DFT results

r²SCAN predicts that near-interface Si dangling bond (back bonds: 2 Si, 1 O) in Al2O3 on Si(001) (0.6 Å into the Si from interface 2, the lower (001) face of Si against Al2O3, total charge 0, reaction: Si• + NH3 → Si-NH2 + H) (remark: one path at one site in one model; the bonds that change differ from those named; the released atom ends up bonded, not free; not checked against measurements) has a transition-state energy relative to the isolated neutral dangling bond and gas-phase NH3 of 0.57 eV and a final-state energy on the reaction path, measured from the unreacted neutral dangling bond and isolated NH3 of -0.45 eV.